Simulation summary

RPBE on r2SCAN geometries gives a Pd interstitial (Pd$_\text{i}$) in tantalum diboride (TaB$_2$) [P6/mmm, No. 191] (remark: not checked against measurements; it pushes an atom of B off its site) a heat of solution of Pd from bulk palladium of 6.35 eV.